Calculated properties

RhAl (Pm-3m), Mg on Al's site by r2SCAN meta-GGA → defect relaxation volume (216-site supercell) 1.8 Å^3, distance from the point-defect atom to the closest rhodium atom 2.63 Å, net atomic charge of the Mg defect atom from Bader analysis 1.62 e
O-site N dopant in amorphous InGaZnO (In/Ga/Zn = 4/2/3), original O-site coordination: 1 Ga + 2 In at 1.85, 2.09 and 2.14 Å, respectively by r2SCAN meta-GGA (remark: a learned potential made the glass; not checked against measurements, and a related check on crystals missed; a single hole may be bound too weakly; one site in one model; includes a lasting rearrangement of the glass) → (-1/0) defect level below the bottom of the conduction band 0.20 eV, (-1/0) defect level above the top of the valence band 0.92 eV
pair of neutral Ru and Pb atoms in vacuum, lowest state identified, spin-unrestricted SCF by scalar-relativistic LDA (remark: unlike r2SCAN's) → difference between the numbers of majority- and minority-spin electrons at 0.5 Å 2, difference between the numbers of majority- and minority-spin electrons at 1 Å 0.00, difference between the numbers of majority- and minority-spin electrons at 1.2 Å 0.00
amorphous In-Ga-Zn oxide (In:Ga:Zn = 1:1:2), Zn atom (bonded to 4 O; 3.84 Å from the defect) at an O vacancy (charge +2; the missing O was bonded to 2 In and 2 Zn; nearest metals Zn at 2.0 Å, In at 2.4 Å, In at 2.4 Å, Zn at 3.0 Å and Ga at 3.4 Å) by r2SCAN meta-GGA (remark: such values missed their lab check; a learned potential made the glass; includes a lasting rearrangement of the glass) → ⁶⁷Zn quadrupole coupling C_Q (eQV_zz/h) -10.4 MHz, quadrupolar asymmetry parameter η_Q 0.70
the reaction CH2CHCHCH2* + O* → CH2CHCCH2* + OH* on Ru(10-15) by harmonic transition-state theory on optB88-vdW//rev-vdW-DF2 (remark: the same calculation in rev-vdW-DF2 missed its lab check on barriers) → log10 of the forward rate constant in site⁻¹ s⁻¹ at 200 °C and unit coverages -8.1, log10 of the forward rate constant in site⁻¹ s⁻¹ at 300 °C and unit coverages -4.4, log10 of the forward rate constant in site⁻¹ s⁻¹ at 400 °C and unit coverages -1.8, log10 of the site-normalized backward rate constant in s⁻¹ at unit coverages, 300 °C 2.2
first intermediate in the aqueous cleavage of the Si-C bond of SiF3-CH3 (a cluster model of a low-k organosilicate) by HF2⁻, 4 further explicit waters, etchant at 1 mol/L, associative path; at this point: adduct by B3LYP-D4/C-PCM → r(Si–C_leaving) 1.856 Å
GaAs (gallium arsenide) (F-43m), under [111] uniaxial compressive stress by r2SCAN meta-GGA → E_strain at 0.8% compressive strain 0.6 meV per atom, E_strain at 2% compressive strain 4.0 meV per atom, E_strain at 4% compressive strain 16.6 meV per atom, E_strain at 6% compressive strain 38.0 meV per atom, E_strain at 8% compressive strain 68.4 meV per atom, E_strain at 10% compressive strain 107.7 meV per atom
Cu2O (cuprous oxide) (Pn-3m), Na-on-Cu substitution by HSE06 hybrid DFT → minimum Na–O interatomic distance in charge state 0 2.10 Å, off-center distance of the Na dopant, charge state 0 0.01 Å
process NH3 + SiCl(SiH3)3 → HCl + Si(NH2)(SiH3)3 in the aqueous phase, 1 M undissociated species in pure water, implicit solvent only by r2SCAN-D4/SMD//B3LYP-D4 (remark: checked against only a few measurements) → reaction Gibbs energy Δ_rG at 25 °C 57.2 kJ/mol
Ir (iridium) (Fm-3m), Li_Ir at the unstable stacking fault along the 1/6[11-2] slip path on (111) by PBEsol on r2SCAN geometries (remark: not checked against measurements) → segregation energy at the site closest to the fault plane (negative = bound) -0.130 eV
alpha-Al2O3 (R-3c), Mg on Al's site next to interstitial H, charge +1, spin 1/2, about C1 symmetry, nucleus: Al with 6 O at 1.84 to 2.05 Å, 1.99 Å from the atom with the most spin by HSE06 hybrid DFT (remark: this charge is never the stable one) → integrated spin magnetization in the atom's Voronoi volume -0.006 electrons, PAW-sphere s spin population of the atom -0.002 electrons, net p-electron spin within the atom's projector augmented-wave sphere -0.003 electrons, atomic d spin population ρ_d (PAW sphere) -0.002 electrons
monoclinic hafnium oxide, interstitial Pd by HSE06 hybrid DFT (remark: a lower state may be missing; a charge may not be stable; this method missed its lab check on levels) → no-phonon line energy for hole trapping by the defect in charge state +1 2.94 eV, reorganization energy for hole capture by the q = +1 defect 1.45 eV, average phonon energy ⟨ħω⟩ for hole trapping at a defect of charge +1 57 meV, lower limit of the Huang-Rhys parameter for hole capture at q = +1 25.5, classical NMP hole-capture barrier (initial charge state +1) 0.38 eV, luminescence band maximum for radiative capture of a hole by the defect with charge +1 1.49 eV